| Compound | System | Theory | Remark | Shortest Nb-Nb distance within the cluster [Å] | Shortest distance to a surface N atom [Å] | Net Bader charge on the cluster [e] | Net Hirshfeld spin moment on the cluster [μB] | Adhesion energy against the free cluster frozen in this shape (positive if bound) [eV] |
|---|---|---|---|---|---|---|---|---|
| cluster of 2 Nb atoms on adsorbate-free tetragonal W<sub>2</sub>N(001) isostructural with β-Mo<sub>2</sub>N | lowest-energy structure lying parallel to the surface | GGA-PBEsol | the surface is metastable, as it has a lower form | 2.64 | 2.03 | 0.77 | 0.0 | 10.33 |